[MACE-MPA-0 (machine-learned potential)] Ca3Sn2Te7 (space group I4/mmm, no. 139), at 2 gigapascals: atomic volume = 33.8 Å^3/atom